When the (010) Y₂SSe₂ surface (space group Immm) (thickness t = 8.4 Å) is calculated with PET-OMat-S (machine-learned potential), the surface energy is 0.38 J/m2.
We ran r2SCAN on Ag at the Ni position (Ag_Ni) in Ni₂Mg (space group Fd3̄m) (substituted fraction x = 1/16) and found that its substitution energy is 0.82 eV.
We ran HSE06 on the (001) NiCo₂ surface (space group I4₁/amd) (thickness t = 5.2 Å) and found that its theoretical band gap is 0.00 eV.
When a neutral Ga self-interstitial (Gaᵢ) in GaIr₂LaGe (space group P4/nmm) (supercell size: 30 atoms) is calculated with r2SCAN, the density of states within about 0.4 eV of the Fermi level is 0.426 states/eV per atom.
When the (110) ZnAg₂La₃ surface (space group P4/mmm) (thickness t = 10.6 Å) is calculated with vdW-DF2 (remark: doubtful: it includes the strain energy of another functional's geometry), the surface energy is 0.70 J/m2.
We ran HSEsol on the (001) surface of IrCo8 (space group I4/mmm) (7.0 Å film) (remark: doubtful: the cells may be in different spin or electronic states, so their differences needn't come from the stated change) and found that its net moment is 1.86 μB/atom.
We ran r2SCAN on the (110) Zn₅Cu₄Ag surface (space group P4/mmm) (thickness t = 6.0 Å) and found that its surface energy is 1.32 J/m2.
We ran r2SCAN on RhOsSr₂O₆ (space group R3̄) and found that its onset of strong absorption (10 per μm) is 1.351 eV, its reflectance at 589 nm is 39.50 %, its refractive index at 589 nm is 2.359, its extinction coefficient at 589 nm is 2.077, its refractive index at 193 nm is 1.705 and its extinction coefficient at 193 nm is 0.860.
We ran r2SCAN on Ag₂Ca₄CN (space group Amm2) and found that its density is 3.948 g/cm³, its mean distance to the nearest neighbour is 2.551 Å, its lattice constant a is 4.984 Å, its lattice constant b is 3.554 Å, its lattice constant c is 19.09 Å and its mean distance from N to its 6 nearest neighbours is 2.455 Å.
We ran HSEsol+SOC on a (100)-oriented film of Au₅Ni (film thickness ca. 13 Å, Miller indices {100} in the underlying tetragonal lattice, Cu substitution at the outermost Au positions) and found that its density of states within about 0.2 eV of the Fermi level is 0.333 states/eV per atom.
We ran PBEsol+DMFT on VH₄O₂Cl₂ (space group C2/m) (remark: not the ground state) and found that its theoretical band gap is 3.48 eV.
We ran PBEsol+DMFT on Ba3Fe2BiO9 (space group P-3m1) and found that its largest lasting moment of a d shell in the paramagnet is 4.177 μB and its largest instantaneous moment of a d shell is 4.282 μB.
We ran PBEsol+DMFT on Nb₂MnTi₇Hf₂N₁₂ (space group I4mm) (mid pair) and found that its largest lasting moment of a d shell in the paramagnet is 4.339 μB and its largest instantaneous moment of a d shell is 4.426 μB.
When Si substituting for Ge (next to 3 Ir) in Mg4IrRhGe2 (space group P-6m2) (1 in 8) is calculated with HSE03 (remark: doubtful), the density of states within about 0.4 eV of the Fermi level is 0.217 states/eV per atom.
We ran r2SCAN on Ta3NbPt12 (space group Fmm2) and found that its density is 19.80 g/cm³, its mean distance to the nearest neighbour is 2.776 Å, its lattice constant a is 9.170 Å, its lattice constant b is 11.14 Å, its lattice constant c is 9.781 Å and its mean distance from Ta to its 12 nearest neighbours is 2.801 Å.
We ran HSEsol on a neutral missing B atom (Va_B) in VNbB (space group I4/mmm) (supercell size: 30 atoms) and found that its density of states within about 0.4 eV of the Fermi level is 0.379 states/eV per atom.